{"compound": "HfFeP", "space_group": "Pnma, #62", "system": "nonmagnetic calculation", "method": "r²SCAN", "density [g/cm³]": 10.95, "cohesive energy [eV/atom]": 5.73, "states at Fermi level [per eV per atom]": 0.724}
{"compound": "LiGaSiTe4", "space_group": "I-4, #82", "method": "r²SCAN", "density [g/cm³]": 4.70, "energy above competing phases [meV/atom]": 47, "cohesive energy [eV/atom]": 3.02}